First-principles data

In₃GaAs₃Sb [P1, #1], Fe substitutional on Ga (Fe_{Ga}), 1/4 substitution
functional: TM
remark: doubtful: the moment doesn't fit the electron count, so bands are partly filled on this k-mesh
net spin magnetisation per cell: 4.778 μB
maximum atom-resolved spin moment: 3.359 μB

La₃Cu₂BiO₈ [P4mm, #99], Fe substitutional on Cu (Fe_{Cu}) (site 1 of 2), 1/4 substitution
functional: hybrid DFT (HSE06)
remark: doubtful
net spin magnetisation per cell: 4.591 μB

Zn₂GaNO₂ [Cmc2₁, #36], Pb substitutional on Ga (Pb_{Ga}), 1/6 substitution
functional: DD-RSH-CAM
remark: doubtful
net spin magnetisation per cell: 1 μB

CsRbAuP [Amm2, #38], neutral Au monovacancy (V_{Au}), 32-site supercell
functional: rSCAN
remark: doubtful: the moment doesn't fit the electron count, so bands are partly filled on this k-mesh
net spin magnetisation per cell: 0.774 μB
maximum atom-resolved spin moment: 0.120 μB

Rb₂MgMnF₆ [P4/mmm, #123], neutral Rb self-interstitial (Rbᵢ), 30-site supercell
functional: MGGAC
remark: not the ground state
net spin magnetisation per cell: 14.1 μB
maximum atom-resolved spin moment: 4.634 μB

VSe [Cmcm, #63], Cu substitutional on vanadium (Cu_{V}), 1/16 substitution
functional: DFT (r2SCAN)
remark: doubtful: the moment doesn't fit the electron count, so bands are partly filled on this k-mesh
net spin magnetisation per cell: 2.631 μB
maximum atom-resolved spin moment: 2.497 μB

In2GeSiO7 [Cm], neutral Ge vacancy, 44-atom cell
functional: DFT-PBEsol
net spin magnetisation per cell: 4 μB
maximum atom-resolved spin moment: 1.025 μB

BaYF₅ [C2/c, #15], Eu substitutional on Y (Eu_{Y}), 1/4 substitution
functional: DFT-PBEsol
net spin magnetisation per cell: 6 μB
maximum atom-resolved spin moment: 5.948 μB

K₃B₆O₁₀Br [R3m, #160], Sr substitutional on K (Sr_{K}), 1/6 substitution
functional: DFT-PBEsol
net spin magnetisation per cell: 1 μB
maximum atom-resolved spin moment: 0.107 μB

orthorhombic CaGe₂O₅, H substitutional on O (H_{O}) (site 1 of 4), 1/20 substitution
functional: vdW-DF
net spin magnetisation per cell: 1 μB
maximum atom-resolved spin moment: 0.318 μB

hexagonal WSi₂ [P6₂22, #180], vanadium substitutional on Si, 1/18 substitution
functional: r2SCAN+D3(BJ)
net spin magnetisation per cell: 1.1 μB
maximum atom-resolved spin moment: 1.264 μB

CdHg₂S₂Se [C2, #5], Sb substitutional on Se (Sb_{Se}), 1/4 substitution
functional: MGGAC
net spin magnetisation per cell: 1.029 μB
maximum atom-resolved spin moment: 0.288 μB